We ran r²SCAN+rVV10 on (0001)-oriented wurtzite AlN between short-circuited (110)-oriented VN electrodes (8 cation planes thick, rock-salt VN strained to fit the film, abrupt single-domain model, at the interface that the polarization points away from) (remark: not checked against measurements; the electrode is strained by up to 7.3%; an electrode reconstructed) and found that its height of the first electrode layer above the film's outermost cations is 2.76 Å, its rumpling of the electrode's first atomic plane is 1.26 Å, its total Bader charge in the interface-side half of the electrode slab is 3.88 e/nm², its mean Bader charge on the outermost nitrogen atoms of the film is -2.20 e and its Δz_max of the film's N beyond its outermost cations is 0.79 Å. When a shorted capacitor of wurtzite Al0.75Sc0.25N (0001) between B-ended TiB2(0001) electrodes (8 cation planes thick, ordered alloy with zigzag chains of the rarer cation, AlB2-type TiB2 strained to fit the film, abrupt single-domain model, at the interface that the polarization points away from) is calculated with r²SCAN+rVV10 (remark: not checked against measurements; the electrode is strained by up to 6.8%), the height of the first electrode layer above the film's outermost cations is 2.32 Å, the rumpling of the electrode's first atomic plane is 0.52 Å, the total Bader charge in the interface-side half of the electrode slab is 5.27 e/nm², the mean Bader charge on the outermost nitrogen atoms of the film is -2.21 e and the Δz_max of the film's N beyond its outermost cations is 0.54 Å. When tetragonal (P4mm) BaTiO3(001) sandwiched between SrO-terminated SrRuO3(001) electrodes under short-circuit conditions (17 cation planes thick, ending in TiO2, at -1% biaxial strain, cubic perovskite SrRuO3 strained to fit the film, abrupt single-domain model, at the interface that the polarization points toward) is calculated with r²SCAN+rVV10 (remark: not checked against measurements), the height of the first electrode layer above the film's outermost cations is 1.88 Å, the rumpling of the electrode's first atomic plane is 0.10 Å, the total Bader charge in the interface-side half of the electrode slab is 0.80 e/nm², the mean Bader charge on the outermost oxygen atoms of the film is -1.31 e and the Δz_max of the film's O beyond its outermost cations is -0.08 Å. When a shorted capacitor of polar (Pca21) Hf0.5Zr0.5O2 (001) between Mo(110) electrodes (8 cation planes thick, ordered alloy, bcc Mo strained to fit the film, abrupt single-domain model, polarization counted from cubic fluorite, with Al in place of all the outermost cations and 1/2 O removed for each outermost cation at its top interface, polarized toward the top interface, at the interface that the polarization points toward) is calculated with r²SCAN+rVV10 (remark: not checked against measurements), the height of the first electrode layer above the film's outermost cations is 2.45 Å, the rumpling of the electrode's first atomic plane is 0.30 Å, the total Bader charge in the interface-side half of the electrode slab is 0.48 e/nm², the mean Bader charge on the outermost oxygen atoms of the film is -1.40 e and the Δz_max of the film's O beyond its outermost cations is 1.22 Å. We ran r²SCAN+rVV10 on a zero-bias junction of FE ZrO2(001) (Pca2_1) with N-terminated VN(111) on both sides (8 cation planes thick, rock-salt VN strained to fit the film, abrupt single-domain model, polarization counted from cubic fluorite, at the interface that the polarization points toward) (remark: not checked against measurements; the electrode is strained by up to 5.0%; an electrode reconstructed; the film reconstructed here) and found that its height of the first electrode layer above the film's outermost cations is 1.95 Å, its rumpling of the electrode's first atomic plane is 1.20 Å, its total Bader charge in the interface-side half of the electrode slab is -2.82 e/nm², its mean Bader charge on the outermost oxygen atoms of the film is -1.24 e and its Δz_max of the film's O beyond its outermost cations is 1.26 Å. When a shorted Mo(110)/t-HfO2(100) (P42/nmc)/Mo(110) capacitor (8 cation planes thick, clamped to the polar phase's lattice, pseudocubic indices, fourfold axis in the plane along the polar phase's long axis, bcc Mo strained to fit the film, abrupt single-domain model, at the wider of its two interfaces) is calculated with r²SCAN+rVV10 (remark: not checked against measurements; the film reconstructed here), the height of the first electrode layer above the film's outermost cations is 2.68 Å, the rumpling of the electrode's first atomic plane is 0.29 Å, the total Bader charge in the interface-side half of the electrode slab is 1.85 e/nm², the mean Bader charge on the outermost oxygen atoms of the film is -1.26 e and the Δz_max of the film's O beyond its outermost cations is 1.17 Å.